DFT results

1. AlBr4Cu (#112): r²SCAN+rVV10 mean phonon frequency (Cu) 100 cm-1, mean phonon frequency (Al) 338 cm-1, mean phonon frequency (Br) 113 cm-1